Relaxed structures from a DFT study of the reaction O-Ni(acac)* + H2S → O-Ni(SH)* + Hacac (co-reactant's ligand exchange; following O-H* + Ni(acac)2 → O-Ni(acac)* + Hacac; the grafted Ni is bonded to one O and one OH of the surface) on α-cristobalite SiO2(101) with 4.9 single silanols per nm²

They can include metastable forms and reference structures, such as a clean host or a free molecule. Learned potentials proposed many of the starting structures, and made any amorphous part.

A slab (C5H22NiO66Si32, net moment 2 μB), relaxed in r2SCAN+rVV10 with the first 40 atoms held:
126
Lattice="12.8567 0 0 -2.0524 12.6918 0 0 0 27.5" pbc="T T F"
H 7.08 2.814 6
H 3.353 5.987 6
H -0.375 9.16 6
H 8.755 12.333 6
H 1.73 0.184 6.474
H 10.859 3.357 6.474
H 7.132 6.53 6.474
H 3.405 9.703 6.474
O 5.86 1.102 7.332
O 2.133 4.275 7.332
O 11.262 7.448 7.332
O 7.535 10.621 7.332
Si 6.589 2.542 7.355
Si 2.862 5.715 7.355
Si -0.866 8.888 7.355
Si 8.264 12.061 7.355
Si 2.254 0.294 7.843
O 9.266 0.518 7.774
Si 11.383 3.467 7.843
O 5.539 3.691 7.774
Si 7.656 6.64 7.843
O 1.812 6.864 7.774
Si 3.929 9.813 7.843
O 10.942 10.037 7.774
O 0 2.816 7.898
O 9.129 5.989 7.898
O 5.402 9.162 7.898
O 1.675 12.335 7.898
Si 5.232 0.017 8.345
O 2.383 1.84 8.29
Si 1.505 3.19 8.345
O 11.512 5.013 8.29
Si 10.634 6.363 8.345
O 7.785 8.186 8.29
Si 6.907 9.536 8.345
O 4.058 11.358 8.29
O 7.806 2.577 8.414
O 4.078 5.75 8.414
O 0.351 8.923 8.414
O 9.48 12.096 8.414
Si 9.107 1.719 8.854
O 10.407 2.676 8.865
Si 5.379 4.895 8.853
O 6.681 5.85 8.863
Si 1.65 8.064 8.853
O 2.953 9.019 8.862
Si 10.779 11.237 8.854
O -0.777 12.195 8.863
O 5.212 0.65 9.832
O 1.519 3.839 9.819
O 10.647 7.006 9.824
O 6.949 10.187 9.817
O 1.463 7.47 10.343
O 10.577 10.657 10.347
O 8.928 1.147 10.359
O 5.208 4.34 10.361
O 0.054 2.196 11.249
O 5.434 8.557 11.207
Si 6.25 9.953 11.241
Si 4.539 0.454 11.288
Si 0.837 3.614 11.258
O 9.174 5.372 11.259
Si 9.97 6.785 11.265
O 1.686 11.75 11.329
O 5.244 11.181 11.545
O 3.584 1.709 11.629
O -0.185 4.828 11.572
O 8.956 7.999 11.589
Si 9.401 1.374 11.893
Si 5.659 4.586 11.898
Si 1.92 7.728 11.878
Si 11.067 10.871 11.88
O 3.393 7.116 12.149
O -0.339 10.235 12.122
O 10.867 0.777 12.175
O 7.118 3.965 12.199
O 2.043 9.292 12.207
O -1.673 12.444 12.228
O 9.487 2.941 12.258
O 5.789 6.159 12.252
O 5.752 0.479 12.375
Si 12.427 1.135 12.384
O 1.986 3.657 12.391
Si 8.674 4.327 12.398
O 11.124 6.803 12.399
Si 4.933 7.523 12.359
O 7.385 9.968 12.394
Si 1.197 10.662 12.459
Si -0.402 5.942 12.73
Si 8.722 9.119 12.738
Si 5.012 12.302 12.679
O 8.341 0.581 12.84
Si 3.323 2.83 12.778
O 0.867 6.938 12.826
O 9.983 10.121 12.831
O 4.589 3.843 12.85
O 5.179 8.247 13.808
O -0.168 1.795 13.851
O 8.933 4.986 13.868
O 1.427 11.219 13.921
O -0.751 5.204 14.143
H 6.085 8.18 14.142
O 4.681 11.498 14.096
H 0.742 1.741 14.177
O 2.99 2.18 14.216
H 9.855 4.971 14.165
O 8.364 8.392 14.155
H 5.026 10.595 14.167
H -0.327 4.357 14.316
H 8.776 7.539 14.331
H 3.71 1.672 14.655
H 6.444 3.051 15.04
Ni 2.82 11.617 15.046
O 5.009 0.824 15.35
C 6.025 2.833 16.027
H 5.05 3.323 16.065
C 5.853 1.353 16.162
O 3.688 11.145 16.677
H 6.678 3.246 16.791
C 6.578 0.636 17.111
C 4.406 11.948 17.35
H 7.253 1.194 17.743
H 5.841 10.569 18.091
C 5.165 11.329 18.487
H 4.464 10.816 19.147
H 5.736 12.059 19.055

A slab (C5H24NiO66SSi32), relaxed in r2SCAN+rVV10 with the first 40 atoms held:
129
Lattice="12.8567 0 0 -2.0524 12.6918 0 0 0 27.5" pbc="T T F"
H 7.08 2.814 6
H 3.353 5.987 6
H -0.375 9.16 6
H 8.755 12.333 6
H 1.73 0.184 6.474
H 10.859 3.357 6.474
H 7.132 6.53 6.474
H 3.405 9.703 6.474
O 5.86 1.102 7.332
O 2.133 4.275 7.332
O 11.262 7.448 7.332
O 7.535 10.621 7.332
Si 6.589 2.542 7.355
Si 2.862 5.715 7.355
Si -0.866 8.888 7.355
Si 8.264 12.061 7.355
Si 2.254 0.294 7.843
O 9.266 0.518 7.774
Si 11.383 3.467 7.843
O 5.539 3.691 7.774
Si 7.656 6.64 7.843
O 1.812 6.864 7.774
Si 3.929 9.813 7.843
O 10.942 10.037 7.774
O 0 2.816 7.898
O 9.129 5.989 7.898
O 5.402 9.162 7.898
O 1.675 12.335 7.898
Si 5.232 0.017 8.345
O 2.383 1.84 8.29
Si 1.505 3.19 8.345
O 11.512 5.013 8.29
Si 10.634 6.363 8.345
O 7.785 8.186 8.29
Si 6.907 9.536 8.345
O 4.058 11.358 8.29
O 7.806 2.577 8.414
O 4.078 5.75 8.414
O 0.351 8.923 8.414
O 9.48 12.096 8.414
Si 9.108 1.72 8.852
O 10.407 2.679 8.863
Si 5.378 4.893 8.855
O 6.68 5.848 8.864
Si 1.649 8.068 8.85
O 2.957 9.015 8.864
Si 10.776 11.237 8.853
O -0.776 12.191 8.863
O 5.244 0.623 9.842
O 1.527 3.844 9.816
O 10.657 7.004 9.824
O 6.945 10.168 9.824
O 10.545 10.659 10.342
O 8.94 1.156 10.356
O 5.194 4.34 10.364
O 1.444 7.507 10.353
O 0.074 2.179 11.232
O 9.154 5.376 11.235
Si 4.592 0.407 11.307
Si 0.855 3.597 11.255
Si 9.967 6.777 11.257
O 5.44 8.55 11.254
Si 6.255 9.955 11.257
O 1.72 11.71 11.329
O 3.616 1.662 11.612
O -0.162 4.812 11.581
O 8.962 7.995 11.585
O 5.26 11.187 11.55
Si 9.405 1.393 11.891
Si 5.64 4.561 11.906
Si 1.898 7.744 11.886
Si 11.054 10.862 11.868
O 3.365 7.116 12.148
O -0.346 10.218 12.053
O 10.874 0.795 12.172
O 9.503 2.966 12.248
O 7.111 3.958 12.189
O -1.678 12.431 12.232
O 5.75 6.133 12.28
O 2.016 9.289 12.312
O 5.773 0.423 12.42
Si 12.436 1.132 12.378
O 2.011 3.628 12.38
Si 8.664 4.334 12.382
O 11.117 6.771 12.399
Si 4.909 7.504 12.373
O 7.399 9.957 12.4
Si 1.162 10.682 12.474
Si -0.406 5.92 12.734
Si 8.729 9.104 12.745
Si 5.062 12.272 12.742
O 8.343 0.63 12.835
Si 3.327 2.763 12.762
O 0.845 6.948 12.842
O 9.994 10.103 12.838
O 4.585 3.79 12.857
O -0.142 1.808 13.835
O 8.913 5.017 13.845
O 5.088 8.197 13.852
O 1.241 11.308 13.923
H 0.776 1.753 14.143
H 4.914 10.526 14.117
O 2.946 2.066 14.17
H 9.827 4.982 14.161
O -0.727 5.186 14.155
H 5.996 8.212 14.188
O 8.386 8.356 14.154
O 4.955 11.488 14.16
H -0.362 4.303 14.285
H 8.72 7.458 14.264
H 3.502 1.328 14.507
H 6.048 2.462 14.628
H 1.134 8.639 14.6
H 3.018 8.463 15.082
O 4.666 0.298 15.342
Ni 2.339 11.139 15.383
S 1.906 8.992 15.646
C 5.741 2.372 15.673
H 4.792 2.902 15.767
C 5.567 0.924 16.009
H 6.491 2.841 16.305
O 3.473 10.837 16.795
C 6.381 0.342 16.976
C 4.271 11.687 17.318
H 7.109 0.966 17.472
H 5.977 10.541 17.828
C 5.205 11.121 18.342
H 5.689 11.9 18.927
H 4.667 10.439 18.999

A slab (C5H24NiO66SSi32), relaxed in r2SCAN+rVV10 with the first 40 atoms held:
129
Lattice="12.8567 0 0 -2.0524 12.6918 0 0 0 27.5" pbc="T T F"
H 7.08 2.814 6
H 3.353 5.987 6
H -0.375 9.16 6
H 8.755 12.333 6
H 1.73 0.184 6.474
H 10.859 3.357 6.474
H 7.132 6.53 6.474
H 3.405 9.703 6.474
O 5.86 1.102 7.332
O 2.133 4.275 7.332
O 11.262 7.448 7.332
O 7.535 10.621 7.332
Si 6.589 2.542 7.355
Si 2.862 5.715 7.355
Si -0.866 8.888 7.355
Si 8.264 12.061 7.355
Si 2.254 0.294 7.843
O 9.266 0.518 7.774
Si 11.383 3.467 7.843
O 5.539 3.691 7.774
Si 7.656 6.64 7.843
O 1.812 6.864 7.774
Si 3.929 9.813 7.843
O 10.942 10.037 7.774
O 0 2.816 7.898
O 9.129 5.989 7.898
O 5.402 9.162 7.898
O 1.675 12.335 7.898
Si 5.232 0.017 8.345
O 2.383 1.84 8.29
Si 1.505 3.19 8.345
O 11.512 5.013 8.29
Si 10.634 6.363 8.345
O 7.785 8.186 8.29
Si 6.907 9.536 8.345
O 4.058 11.358 8.29
O 7.806 2.577 8.414
O 4.078 5.75 8.414
O 0.351 8.923 8.414
O 9.48 12.096 8.414
Si 1.645 8.067 8.847
Si 9.109 1.721 8.851
O 10.408 2.678 8.863
Si 5.377 4.895 8.859
O 6.681 5.847 8.864
O 2.957 9.011 8.866
Si 10.778 11.237 8.85
O -0.775 12.192 8.863
O 5.256 0.616 9.846
O 1.545 3.846 9.814
O 10.655 7.006 9.824
O 6.96 10.134 9.839
O 1.388 7.495 10.335
O 10.554 10.663 10.338
O 8.943 1.158 10.358
O 5.188 4.365 10.378
O 0.103 2.16 11.207
O 9.173 5.368 11.238
Si 4.622 0.37 11.314
Si 0.879 3.579 11.251
Si 9.985 6.771 11.266
O 5.462 8.534 11.318
Si 6.304 9.918 11.289
O 1.78 11.658 11.328
O 3.631 1.604 11.641
O -0.149 4.778 11.59
O 8.985 7.984 11.618
O 5.313 11.164 11.561
Si 9.434 1.397 11.884
Si 5.639 4.561 11.923
Si 1.897 7.688 11.853
Si 11.089 10.864 11.855
O 3.36 7.02 12
O -0.314 10.202 12.015
O 10.902 0.792 12.149
O 7.116 3.955 12.168
O -1.631 12.433 12.221
O 9.516 2.966 12.254
O 2.041 9.227 12.302
O 5.811 0.388 12.423
Si 12.465 1.123 12.359
O 2.035 3.593 12.377
Si 8.667 4.332 12.38
O 5.724 6.116 12.368
O 11.146 6.749 12.392
Si 4.857 7.48 12.391
O 7.44 9.913 12.435
Si 1.197 10.625 12.455
Si -0.391 5.887 12.741
Si 5.115 12.256 12.731
O 8.384 0.626 12.843
Si 3.345 2.728 12.77
O 0.871 6.903 12.844
Si 8.799 9.095 12.789
O 10.032 10.133 12.836
O 4.607 3.743 12.864
O -0.129 1.81 13.816
O 8.876 5.009 13.85
O 4.864 8.139 13.885
O 1.259 11.244 13.912
H 5.128 9.063 13.983
H 0.786 1.756 14.133
O 5.038 11.378 14.104
O 2.96 2.043 14.188
H 9.79 5.064 14.16
O -0.714 5.156 14.162
O 8.674 8.39 14.241
H -0.39 4.255 14.272
H 8.449 7.455 14.261
H 3.489 1.28 14.499
H 6.104 2.339 14.548
H 1.068 8.588 14.584
H 5.196 11.838 14.939
H 2.98 8.397 14.96
O 4.699 0.198 15.335
Ni 2.331 11.039 15.375
C 5.848 2.242 15.607
S 1.891 8.895 15.604
H 4.913 2.786 15.749
C 5.657 0.795 15.936
H 6.635 2.693 16.206
C 6.531 0.169 16.834
O 3.445 10.735 16.808
H 7.31 0.766 17.286
C 4.323 11.54 17.263
H 5.822 10.165 17.865
C 5.226 10.965 18.31
H 5.891 11.712 18.734
H 4.623 10.514 19.099

A slab (C5H24NiO66SSi32), relaxed in r2SCAN+rVV10 with the first 40 atoms held:
129
Lattice="12.8567 0 0 -2.0524 12.6918 0 0 0 27.5" pbc="T T F"
H 7.08 2.814 6
H 3.353 5.987 6
H -0.375 9.16 6
H 8.755 12.333 6
H 1.73 0.184 6.474
H 10.859 3.357 6.474
H 7.132 6.53 6.474
H 3.405 9.703 6.474
O 5.86 1.102 7.332
O 2.133 4.275 7.332
O 11.262 7.448 7.332
O 7.535 10.621 7.332
Si 6.589 2.542 7.355
Si 2.862 5.715 7.355
Si -0.866 8.888 7.355
Si 8.264 12.061 7.355
Si 2.254 0.294 7.843
O 9.266 0.518 7.774
Si 11.383 3.467 7.843
O 5.539 3.691 7.774
Si 7.656 6.64 7.843
O 1.812 6.864 7.774
Si 3.929 9.813 7.843
O 10.942 10.037 7.774
O 0 2.816 7.898
O 9.129 5.989 7.898
O 5.402 9.162 7.898
O 1.675 12.335 7.898
Si 5.232 0.017 8.345
O 2.383 1.84 8.29
Si 1.505 3.19 8.345
O 11.512 5.013 8.29
Si 10.634 6.363 8.345
O 7.785 8.186 8.29
Si 6.907 9.536 8.345
O 4.058 11.358 8.29
O 7.806 2.577 8.414
O 4.078 5.75 8.414
O 0.351 8.923 8.414
O 9.48 12.096 8.414
Si 9.108 1.72 8.852
O 10.407 2.679 8.863
Si 5.378 4.893 8.853
O 6.68 5.849 8.864
Si 1.65 8.069 8.853
O 2.957 9.015 8.864
Si 10.777 11.237 8.855
O -0.776 12.191 8.863
O 5.24 0.622 9.843
O 1.526 3.844 9.815
O 10.655 7 9.826
O 6.945 10.169 9.824
O 10.55 10.663 10.346
O 8.935 1.153 10.354
O 5.194 4.333 10.36
O 1.446 7.516 10.358
O 0.082 2.154 11.216
Si 0.848 3.581 11.249
O 9.151 5.365 11.232
O 5.446 8.538 11.241
Si 4.59 0.391 11.307
Si 9.967 6.765 11.258
Si 6.256 9.945 11.255
O 1.737 11.682 11.317
O 3.604 1.636 11.622
O -0.19 4.777 11.576
O 8.961 7.982 11.587
O 5.256 11.17 11.559
Si 9.402 1.385 11.888
Si 5.638 4.549 11.901
Si 1.889 7.724 11.9
Si 11.056 10.857 11.875
O 3.368 7.112 12.15
O -0.341 10.222 12.063
O 10.871 0.787 12.164
O 7.108 3.946 12.189
O 9.5 2.956 12.252
O 5.75 6.121 12.276
O -1.682 12.423 12.254
O 5.773 0.417 12.418
Si 12.432 1.126 12.373
O 2.004 3.616 12.374
Si 8.661 4.325 12.381
O 11.115 6.753 12.4
Si 4.913 7.495 12.361
O 2.006 9.266 12.352
O 7.398 9.947 12.4
Si 1.17 10.672 12.477
Si -0.414 5.889 12.733
Si 8.729 9.093 12.744
Si 5.059 12.263 12.743
O 8.343 0.617 12.833
Si 3.319 2.753 12.76
O 4.579 3.778 12.847
O 0.851 6.891 12.827
O 9.995 10.089 12.838
O -0.156 1.826 13.823
O 8.91 5.009 13.844
O 5.104 8.194 13.838
O 1.284 11.337 13.908
H 0.761 1.774 14.136
O -0.744 5.143 14.146
H 4.967 10.523 14.13
O 2.941 2.074 14.178
H 9.828 4.98 14.152
H 6.014 8.203 14.169
O 8.376 8.347 14.153
O 4.937 11.486 14.166
H -0.409 4.244 14.25
H 8.724 7.456 14.272
H 3.497 1.336 14.512
H 6.112 2.412 14.559
H 3.046 8.552 14.799
O 4.677 0.322 15.346
S 1.929 9.01 15.413
Ni 2.351 11.166 15.394
C 5.805 2.376 15.608
H 4.875 2.942 15.679
C 5.584 0.95 16.001
H 6.572 2.846 16.218
H 2.436 8.72 16.629
O 3.387 10.899 16.885
C 6.357 0.384 17.012
C 4.178 11.753 17.415
H 7.089 1.006 17.505
H 5.69 10.451 18.138
C 5.015 11.213 18.535
H 5.602 11.99 19.017
H 4.374 10.726 19.271

A slab (C5H24NiO66SSi32, net moment 2 μB), relaxed in r2SCAN+rVV10 with the first 40 atoms held:
129
Lattice="12.8567 0 0 -2.0524 12.6918 0 0 0 27.5" pbc="T T F"
H 7.08 2.814 6
H 3.353 5.987 6
H -0.375 9.16 6
H 8.755 12.333 6
H 1.73 0.184 6.474
H 10.859 3.357 6.474
H 7.132 6.53 6.474
H 3.405 9.703 6.474
O 5.86 1.102 7.332
O 2.133 4.275 7.332
O 11.262 7.448 7.332
O 7.535 10.621 7.332
Si 6.589 2.542 7.355
Si 2.862 5.715 7.355
Si -0.866 8.888 7.355
Si 8.264 12.061 7.355
Si 2.254 0.294 7.843
O 9.266 0.518 7.774
Si 11.383 3.467 7.843
O 5.539 3.691 7.774
Si 7.656 6.64 7.843
O 1.812 6.864 7.774
Si 3.929 9.813 7.843
O 10.942 10.037 7.774
O 0 2.816 7.898
O 9.129 5.989 7.898
O 5.402 9.162 7.898
O 1.675 12.335 7.898
Si 5.232 0.017 8.345
O 2.383 1.84 8.29
Si 1.505 3.19 8.345
O 11.512 5.013 8.29
Si 10.634 6.363 8.345
O 7.785 8.186 8.29
Si 6.907 9.536 8.345
O 4.058 11.358 8.29
O 7.806 2.577 8.414
O 4.078 5.75 8.414
O 0.351 8.923 8.414
O 9.48 12.096 8.414
Si 5.378 4.891 8.848
Si 9.107 1.72 8.852
O 10.406 2.679 8.864
O 6.678 5.851 8.864
Si 1.652 8.067 8.853
O 2.956 9.019 8.862
Si 10.781 11.237 8.856
O -0.778 12.196 8.862
O 5.224 0.66 9.825
O 1.515 3.848 9.815
O 10.643 7.007 9.825
O 6.927 10.177 9.825
O 5.202 4.291 10.337
O 10.589 10.656 10.35
O 8.938 1.149 10.358
O 1.476 7.491 10.353
O 0.02 2.235 11.249
Si 4.527 0.457 11.27
Si 0.827 3.64 11.253
O 9.132 5.411 11.263
Si 9.953 6.808 11.263
O 5.411 8.596 11.276
Si 6.234 9.988 11.261
O 1.686 11.747 11.28
O 3.557 1.709 11.588
O -0.173 4.873 11.561
O 8.957 8.041 11.577
O 5.248 11.232 11.555
Si 9.401 1.403 11.89
Si 5.641 4.553 11.87
Si 1.913 7.766 11.889
Si 11.074 10.898 11.882
O 10.859 0.802 12.203
O 9.495 2.977 12.226
O 7.104 3.952 12.196
O 5.765 6.136 12.161
O 3.375 7.143 12.208
O 2.029 9.323 12.247
O -0.333 10.276 12.157
O -1.68 12.477 12.199
O 5.722 0.497 12.376
Si 12.422 1.164 12.387
O 1.976 3.668 12.386
Si 8.655 4.343 12.391
O 11.103 6.817 12.403
Si 4.934 7.498 12.372
O 7.382 10.006 12.404
Si 1.207 10.725 12.479
Si -0.411 5.971 12.728
Si 8.723 9.156 12.731
Si 4.998 12.354 12.689
O 8.328 0.636 12.841
Si 3.299 2.808 12.756
O 4.568 3.823 12.83
O 0.843 6.989 12.839
O 9.983 10.155 12.835
O -0.146 1.811 13.853
O 8.909 4.989 13.867
O 5.235 8.081 13.871
O 1.461 11.357 13.896
O -0.744 5.225 14.14
H 6.169 8.107 14.128
O 8.356 8.417 14.143
O 4.687 11.592 14.126
H 0.776 1.762 14.153
O 2.947 2.127 14.173
H 9.828 4.967 14.169
H -0.315 4.379 14.309
H 8.801 7.585 14.337
H 5.385 11.053 14.513
H 3.607 1.517 14.589
H 1.79 8.567 14.681
H 5.972 3.073 14.845
H 3.693 8.524 15.112
Ni 2.86 11.402 15.195
O 4.835 0.685 15.392
S 2.563 8.981 15.699
C 5.638 2.859 15.864
H 4.616 3.233 15.94
C 5.666 1.376 16.081
H 6.28 3.386 16.565
O 3.988 11.239 16.79
C 6.581 0.846 16.994
C 4.646 12.184 17.329
H 7.219 1.545 17.514
H 6.318 11.05 18.003
C 5.604 11.77 18.409
H 6.144 12.613 18.833
H 5.052 11.257 19.198

A slab (C5H22NiO66Si32, net moment 2 μB), relaxed in r2SCAN+rVV10 with the first 40 atoms held:
126
Lattice="12.8567 0 0 -2.0524 12.6918 0 0 0 27.5" pbc="T T F"
H 7.08 2.814 6
H 3.353 5.987 6
H -0.375 9.16 6
H 8.755 12.333 6
H 1.73 0.184 6.474
H 10.859 3.357 6.474
H 7.132 6.53 6.474
H 3.405 9.703 6.474
O 5.86 1.102 7.332
O 2.133 4.275 7.332
O 11.262 7.448 7.332
O 7.535 10.621 7.332
Si 6.589 2.542 7.355
Si 2.862 5.715 7.355
Si -0.866 8.888 7.355
Si 8.264 12.061 7.355
Si 2.254 0.294 7.843
O 9.266 0.518 7.774
Si 11.383 3.467 7.843
O 5.539 3.691 7.774
Si 7.656 6.64 7.843
O 1.812 6.864 7.774
Si 3.929 9.813 7.843
O 10.942 10.037 7.774
O 0 2.816 7.898
O 9.129 5.989 7.898
O 5.402 9.162 7.898
O 1.675 12.335 7.898
Si 5.232 0.017 8.345
O 2.383 1.84 8.29
Si 1.505 3.19 8.345
O 11.512 5.013 8.29
Si 10.634 6.363 8.345
O 7.785 8.186 8.29
Si 6.907 9.536 8.345
O 4.058 11.358 8.29
O 7.806 2.577 8.414
O 4.078 5.75 8.414
O 0.351 8.923 8.414
O 9.48 12.096 8.414
Si 9.107 1.719 8.854
O 10.407 2.677 8.865
Si 5.379 4.895 8.853
O 6.681 5.85 8.863
Si 1.65 8.064 8.853
O 2.953 9.019 8.862
Si 10.78 11.237 8.855
O -0.777 12.195 8.863
O 5.211 0.649 9.832
O 1.518 3.841 9.818
O 10.647 7.006 9.824
O 6.95 10.188 9.817
O 1.463 7.472 10.343
O 10.578 10.657 10.348
O 8.93 1.147 10.359
O 5.208 4.338 10.361
O 0.053 2.199 11.249
O 5.431 8.561 11.209
Si 6.249 9.956 11.241
Si 4.538 0.456 11.288
Si 0.835 3.618 11.256
O 9.171 5.376 11.259
Si 9.968 6.787 11.264
O 1.686 11.752 11.332
O 5.246 11.187 11.542
O 3.583 1.712 11.627
O -0.187 4.831 11.57
O 8.955 8.004 11.585
Si 9.401 1.377 11.894
Si 5.657 4.588 11.897
Si 1.918 7.73 11.879
Si 11.066 10.873 11.881
O -0.339 10.238 12.128
O 10.867 0.781 12.18
O 7.117 3.967 12.202
O 5.788 6.161 12.247
O 3.392 7.117 12.15
O 2.042 9.294 12.209
O -1.674 12.447 12.227
O 9.486 2.945 12.256
O 5.75 0.482 12.376
Si 12.428 1.139 12.386
O 1.985 3.663 12.388
Si 8.673 4.331 12.398
O 11.121 6.806 12.398
Si 4.931 7.524 12.359
O 7.383 9.97 12.395
Si 1.197 10.664 12.462
Si -0.404 5.945 12.729
Si 8.721 9.121 12.737
Si 5.011 12.306 12.677
O 8.339 0.586 12.841
Si 3.32 2.833 12.775
O 0.864 6.94 12.826
O 9.981 10.124 12.831
O 4.587 3.845 12.851
O 5.18 8.245 13.809
O -0.164 1.799 13.852
O 8.934 4.989 13.868
O 1.427 11.223 13.924
O -0.754 5.205 14.142
H 6.085 8.175 14.144
O 4.68 11.498 14.091
H 0.75 1.751 14.171
O 2.979 2.181 14.211
H 9.856 4.973 14.165
O 8.366 8.391 14.152
H 5.043 10.603 14.171
H -0.331 4.357 14.314
H 8.775 7.536 14.324
H 3.69 1.658 14.65
H 6.351 3.076 15.077
Ni 2.826 11.597 15.05
O 4.97 0.806 15.36
C 5.928 2.836 16.057
H 4.938 3.295 16.089
C 5.8 1.35 16.176
O 3.716 11.135 16.67
H 6.561 3.261 16.832
C 6.549 0.645 17.115
C 4.415 11.953 17.346
H 7.214 1.216 17.747
H 5.841 10.564 18.091
C 5.191 11.349 18.48
H 5.787 12.084 19.016
H 4.494 10.871 19.171

A slab (C5H22NiO66Si32, net moment 2 μB), relaxed in r2SCAN+rVV10 with the first 40 atoms held:
126
Lattice="12.8567 0 0 -2.0524 12.6918 0 0 0 27.5" pbc="T T F"
H 7.08 2.814 6
H 3.353 5.987 6
H -0.375 9.16 6
H 8.755 12.333 6
H 1.73 0.184 6.474
H 10.859 3.357 6.474
H 7.132 6.53 6.474
H 3.405 9.703 6.474
O 5.86 1.102 7.332
O 2.133 4.275 7.332
O 11.262 7.448 7.332
O 7.535 10.621 7.332
Si 6.589 2.542 7.355
Si 2.862 5.715 7.355
Si -0.866 8.888 7.355
Si 8.264 12.061 7.355
Si 2.254 0.294 7.843
O 9.266 0.518 7.774
Si 11.383 3.467 7.843
O 5.539 3.691 7.774
Si 7.656 6.64 7.843
O 1.812 6.864 7.774
Si 3.929 9.813 7.843
O 10.942 10.037 7.774
O 0 2.816 7.898
O 9.129 5.989 7.898
O 5.402 9.162 7.898
O 1.675 12.335 7.898
Si 5.232 0.017 8.345
O 2.383 1.84 8.29
Si 1.505 3.19 8.345
O 11.512 5.013 8.29
Si 10.634 6.363 8.345
O 7.785 8.186 8.29
Si 6.907 9.536 8.345
O 4.058 11.358 8.29
O 7.806 2.577 8.414
O 4.078 5.75 8.414
O 0.351 8.923 8.414
O 9.48 12.096 8.414
Si 9.107 1.719 8.854
O 10.407 2.676 8.865
Si 5.379 4.895 8.853
O 6.681 5.85 8.863
Si 1.65 8.064 8.853
O 2.953 9.019 8.862
Si 10.779 11.237 8.855
O -0.777 12.195 8.863
O 5.211 0.65 9.832
O 1.519 3.839 9.819
O 10.647 7.006 9.824
O 6.95 10.187 9.817
O 1.463 7.471 10.343
O 10.577 10.657 10.347
O 8.928 1.147 10.359
O 5.209 4.34 10.362
O 0.053 2.196 11.25
O 5.433 8.558 11.207
Si 6.25 9.954 11.241
Si 4.539 0.454 11.288
Si 0.836 3.615 11.258
O 9.174 5.372 11.258
Si 9.969 6.785 11.264
O 1.686 11.75 11.33
O 5.245 11.182 11.545
O 3.583 1.71 11.629
O -0.186 4.828 11.572
O 8.955 8 11.588
Si 9.4 1.374 11.893
Si 5.658 4.588 11.898
Si 1.919 7.728 11.878
Si 11.066 10.871 11.88
O 3.393 7.116 12.149
O -0.339 10.235 12.125
O 10.866 0.777 12.176
O 7.118 3.966 12.201
O 2.042 9.292 12.208
O -1.673 12.444 12.228
O 9.486 2.942 12.259
O 5.789 6.16 12.252
O 5.752 0.478 12.375
Si 12.426 1.135 12.385
O 1.985 3.658 12.39
Si 8.674 4.328 12.398
O 11.123 6.805 12.398
Si 4.932 7.524 12.359
O 7.384 9.968 12.395
Si 1.196 10.663 12.46
Si -0.403 5.944 12.73
Si 8.722 9.119 12.738
Si 5.011 12.302 12.678
O 8.34 0.582 12.84
Si 3.322 2.832 12.777
O 4.588 3.845 12.85
O 0.866 6.938 12.826
O 9.982 10.121 12.831
O 5.178 8.248 13.808
O -0.169 1.795 13.852
O 8.935 4.987 13.868
O 1.428 11.22 13.922
O -0.754 5.206 14.143
H 6.083 8.18 14.143
O 4.681 11.497 14.095
H 0.742 1.742 14.177
O 2.989 2.181 14.216
H 9.857 4.974 14.163
O 8.366 8.39 14.154
H 5.025 10.593 14.164
H -0.326 4.361 14.32
H 8.775 7.536 14.327
H 3.711 1.674 14.653
H 6.493 3.035 15.004
Ni 2.82 11.621 15.048
O 5.014 0.83 15.338
C 6.05 2.839 15.984
H 5.078 3.338 15.99
C 5.865 1.363 16.141
O 3.686 11.161 16.683
H 6.689 3.262 16.755
C 6.587 0.652 17.097
C 4.407 11.967 17.35
H 7.267 1.212 17.722
H 5.85 10.603 18.104
C 5.162 11.356 18.494
H 4.46 10.836 19.147
H 5.72 12.093 19.067
